compound	space group	case	theory	remark	result	experiment
Sr2ZrRuO6	I4/m	-3% biaxial strain in the (001) plane	DFT-r2SCAN	-	strain normal to the (001) plane 2.065 %	-
cobalt ruthenium silicide CoRu3Si8	Pmmm	-	RPBE	-	density of states within about 0.4 eV of the Fermi level 0.384 states/eV per atom	-
cubic CsPbCl3	Pm-3m	-	DFT-PBE	-	calculated band gap 2.14 eV	-
GePb9	R3m	-	DFT (LDA)	-	volume 38.0 Å³/atom	-
sodium lanthanum tantalum oxide NaLaTa2O7	P4/mmm	-	SevenNet-l3i5 (machine-learned potential)	-	elastic constant C11 240.4 GPa; elastic constant C12 1.61 GPa; elastic constant C13 43.33 GPa; elastic constant C33 115.4 GPa; elastic constant C44 -157.3 GPa	-
GeSi6	R3m	+2% biaxial strain in the (0001) plane, other dimensions held	DFT-PBEsol	-	electron effective mass 0.27 m_e	-
Hg5S4Se	I-4m2	-	Stillinger-Weber (force field)	-	bulk modulus 65 GPa	-
rhenium silicide Re3Si	Pm-3n	-	DFT-PBEsol	-	density of states within about 0.2 eV of the Fermi level 0.869 states/eV per atom	-
tungsten tantalum rhenium sulfide W2TaReS8	P-6m2	-	PBE+D3(BJ)	-	calculated band gap 0.00 eV	-
MoWS4	P-6m2	+1% biaxial strain in the (0001) plane	PBE+D3(BJ)	-	volume 17.7 Å³/atom	-
intermetallic MnAl	Pm-3m	+1.5% shear strain between [110] and [001]	DFT-PBEsol	-	mean distance to the nearest neighbour 2.507 Å; shortest distance from Mn to its first shell of neighbours 2.507 Å; longest distance from Mn to its first shell of neighbours 2.542 Å	-
I2PbSbY	P-6m2	-	rVV10	-	density 4.401 g/cm³; mean distance to the nearest neighbour 3.206 Å; lattice constant a 4.918 Å; lattice constant c 12.10 Å; mean distance from the Sb site to its 3 nearest neighbours 2.839 Å	-
intermetallic NiAgAl2	R3m	-	EAM (force field)	doubtful: it relaxed to a cell whose proportions differ from the given one's by over 8%	lowest optical phonon at the zone centre (negative if imaginary) 73.45 cm⁻¹	-
CGe7	Amm2	-	SevenNet-l3i5 (machine-learned potential)	-	lowest optical phonon at the zone centre (negative if imaginary) 49.15 cm⁻¹	-
CFeO2Sr	P4/mmm	+1.5% uniaxial strain along [001]	DFT-PBEsol	-	magnetic moment 0.35 μB/atom	-
SbScTe3	Immm	at 4 GPa	MACE-MPA-0 (machine-learned potential)	-	volume 28.1 Å³/atom	-
palladium nickel silicide PdNiSi	P-62m	+1.5% uniaxial strain along [0001]	DFT-PBEsol	-	calculated band gap 0.00 eV	-
AgBrIK	R3m	-	MACE-MPA-0 (machine-learned potential)	without LO-TO splitting	highest zone-center phonon 117 cm-1	-
gallium indium arsenide GaInAs2	C2/m	-	PET-OMAD-S (machine-learned potential)	-	formation energy -0.05 eV/atom	-
titanium carbide Ti8C5	R-3m	+1.5% biaxial strain in the (0001) plane, other dimensions held	GFN1-xTB (tight binding)	-	energy relative to the unstrained cell 8.378 meV/atom; mean in-plane stress, positive in tension 6.886 GPa	-
MoS2Se2W	P-6m2	+2.4% biaxial strain in the (0001) plane	PBE+D3(BJ)	-	volume 19.3 Å³/atom	-
thallium lead chromium oxide Tl2Pb2CrO6	I4/mmm	-	DFT-PBE	-	density 9.521 g/cm³; mean distance to the nearest neighbour 2.238 Å; lattice constant a 3.718 Å; lattice constant c 24.51 Å; mean distance from the Cr site to its 4 nearest neighbours 1.859 Å	-
IPSc2	Fmmm	at 3 GPa	DFT-r2SCAN	-	volume 21.8 Å³/atom	-
tantalum niobium oxide TaNbO5	Pmc21	-0.75% biaxial strain in the (001) plane	DFT-PBE	-	electron effective mass 0.77 m_e	-
BCT-OZn	-	-	RPBE	-	formation energy -1.32 eV/atom	OZn (wurtzite, P63mc): formation enthalpy -83.17 kcal/mol
barium silver iron arsenide BaAgFeAs2	F222	-	DFT-r2SCAN	-	magnetic moment 0.00 μB/atom	-
B2 RhY	-	-	DFT-PBEsol	-	density of states within about 0.2 eV of the Fermi level 0.521 states/eV per atom	-
PbCaTiSnO6	I-4	-	SevenNet-0 (machine-learned potential)	without LO-TO splitting	highest zone-center phonon 754 cm-1	-
Cd3Mg3SSe5	P3m1	-	DFT-PBE	-	shear modulus (Hill average) 15.54 GPa; Young's modulus (Hill average) 41.91 GPa; elastic constant C11 68.21 GPa; elastic constant C12 38.05 GPa; elastic constant C13 32.02 GPa	-
zincblende GeSi	-	+1.5% biaxial strain in the (001) plane	DFT (LDA)	-	energy relative to the unstrained cell 4.397 meV/atom; mean in-plane stress, positive in tension 2.224 GPa	-
As4In6PSb	R3	-0.5% uniaxial strain along [1-100]	MACE-MPA-0 (machine-learned potential)	-	volume 30.0 Å³/atom	-
Ge4SiSn5	R3m	-	r²SCAN+rVV10	doubtful: it includes the strain energy of another functional's geometry	formation energy 0.14 eV/atom	-